{"compound": "monoclinic HfO2", "space_group": "P21/c", "system": "interstitial W, net spin 0 μB at charge +4 and 1 μB at charge +3", "method": "DD-r2SCAN", "remark": "the spin is unsure; a lower electronic state was found; an unsure charge correction; such values missed their lab check", "structural relaxation energy of the q = +4 state from the atomic positions of the q = +3 state [eV]": 1.02, "HR factor, q = +4, starting at the q = +3 geometry": 25, "accepting-mode phonon energy ħΩ for charge state +4, along the +4/+3 configuration coordinate [meV]": 34, "structural relaxation energy of the q = +3 state from the atomic positions of the q = +4 state [eV]": 1.01, "HR factor, q = +3, starting at the q = +4 geometry": 26, "accepting-mode phonon energy ħΩ for charge state +3, along the +4/+3 configuration coordinate [meV]": 32}
{"compound": "diamond cubic Si", "system": "Zn_Si–Ge_Si center, net spin moment: 2 μB for charge 0, 1 μB for charge -1", "method": "DD-r2SCAN", "remark": "the spin is unsure; from an extrapolated curve; such values missed their lab check", "structural relaxation energy of the q = 0 state from the atomic positions of the q = -1 state [eV]": 0.10, "HR factor, q = 0, starting at the q = -1 geometry": 4.4}